With Boltzmann equation in r²SCAN, we obtain for CsMgH3 (space group P6_3/mmc, hexagonal) (temperature: 300) a mean fractional phonon linewidth ⟨Γ/ω⟩ at T = 300 K from r²SCAN of 2.5 % and a ratio of coherence conductivity κc to total lattice thermal conductivity κL at 300 K (BTE with the r2SCAN functional) of 1.00 %. Calculations on La2Lu(BO3)3 (space group P2_1/c, monoclinic) (temperature: 300) with Boltzmann equation in r²SCAN yield a mean fractional phonon linewidth ⟨Γ/ω⟩ at T = 300 K from r²SCAN of 2.4 % and a ratio of coherence conductivity κc to total lattice thermal conductivity κL at 300 K (BTE with the r2SCAN functional) of 22.22 %. With Boltzmann equation in r²SCAN, we obtain for Cs3WO3N (space group P2_12_12_1, orthorhombic) (temperature: 300) a mean fractional phonon linewidth ⟨Γ/ω⟩ at T = 300 K from r²SCAN of 23.4 %. With Boltzmann equation in r²SCAN, we obtain for Ag6GeSi2O9 (space group P212121) (temperature: 300) a mean fractional phonon linewidth ⟨Γ/ω⟩ at T = 300 K from r²SCAN of 4.5 % and a relative coherence contribution to the lattice thermal conductivity at 300 K (r2SCAN) of 52 %.